Computed values

Compound; Symmetry; Case; Functional; Remark; Result
La2NiAl4Ge2; I4/mmm, no. 139; -; HSE06; -; density of states within about 0.2 eV of the Fermi level 0.365 states/eV per atom
Sr2ScRuO6; R-3, no. 148; N_O, 1 in 18; r2SCAN; not the ground state; largest spin moment on one atom 1.742 μB